Calculated properties

With LDA, we obtain for CsCl-type CoSi (Pm-3m) a density of states within about 0.2 eV of the Fermi energy of 0.996 states/eV per atom, an average Fermi velocity of 2.576 10⁵ m/s, a spin polarisation of the electronic states near the Fermi level of -29.50 % and a maximum site-projected spin moment of 0.225 Bohr magnetons.